{"compound": "ZrNbAl4", "space_group": "F-43m", "system": "+0.5% biaxial strain in the (001) plane", "method": "r2SCAN meta-GGA", "density of states within about 0.2 eV of the Fermi level [states/eV per atom]": 0.364, "energy relative to the unstrained cell [meV/atom]": 0.811, "mean in-plane stress, positive in tension [GPa]": 1.536}
{"compound": "Pd2Tl3", "space_group": "P-3m1, trigonal", "method": "r2SCAN meta-GGA", "density of states within about 0.2 eV of the Fermi level [states/eV per atom]": 0.294}
{"compound": "SrGaB2O6", "space_group": "R-3, rhombohedral", "method": "DFT (PBEsol)", "density of states within about 0.2 eV of the Fermi level [states/eV per atom]": 0.704, "shear modulus (Hill average) [GPa]": 41.27, "Young's modulus (Hill average) [GPa]": 109.8, "elastic constant C11 [GPa]": 215.8, "elastic constant C12 [GPa]": 88.31, "elastic constant C13 [GPa]": 78.24}
{"compound": "tungsten oxytribromide", "space_group": "C2/m, monoclinic", "system": "uniaxial strain ε = +1% along [100]", "method": "rVV10", "density of states within about 0.2 eV of the Fermi level [states/eV per atom]": 0.977}
{"compound": "CuIr3", "space_group": "Cmmm, orthorhombic", "system": "uniaxial strain ε = -1.2% along [100]", "method": "r2SCAN meta-GGA", "density of states within about 0.2 eV of the Fermi level [states/eV per atom]": 1.423, "mean Fermi velocity [10⁵ m/s]": 3.458, "energy relative to the unstrained cell [meV/atom]": 2.196, "uniaxial stress, positive in tension [GPa]": -4.405}
{"compound": "IrCu2", "space_group": "C2/m, monoclinic", "method": "DFT-LDA", "density of states within about 0.2 eV of the Fermi level [states/eV per atom]": 1.139}
{"compound": "TiZr3", "space_group": "P4/mmm, tetragonal", "system": "at the lattice parameters of TiTa3", "method": "r2SCAN meta-GGA", "density of states within about 0.2 eV of the Fermi level [states/eV per atom]": 1.278, "mean Fermi velocity [10⁵ m/s]": 4.002, "Drude plasma energy (mean over directions) [eV]": 6.473, "Drude plasma energy (in the basal plane) [eV]": 6.369, "Drude plasma energy (along c) [eV]": 6.677, "resistivity times mean free path, ρλ (mean over directions) [10⁻¹⁶ Ω m²]": 6.050}
{"compound": "Co4FeNi3", "space_group": "Im-3m, cubic", "method": "r2SCAN meta-GGA", "density of states within about 0.2 eV of the Fermi level [states/eV per atom]": 0.875, "spin polarisation near the Fermi level [%]": -69.86, "largest spin moment on one atom [μB]": 2.998}